Computed values

wurtzite-type AlN with calcium substituted on 4.17% and germanium on 4.17% of the cation sites, stress-free, one quasi-random Al44Ca2Ge2N48 cell, lowest unconstrained path found for polarization reversal in 48 formula units by DFT (r2SCAN) (remark: not checked against measurements) → transition-state energy for polarization switching, relative to the initial polar state 84.6 meV per formula unit
hydroxylated monoclinic ZrO2(001), with 7.5 bridging OH per nm², after replacing 7.5 OH per nm² by Br, 1.07 nm² cell by r²SCAN+rVV10 → valence band edge of the top half of the slab, referenced to the vacuum level -7.35 eV, local LUMO energy in the slab's upper half (vacuum level as zero) -4.04 eV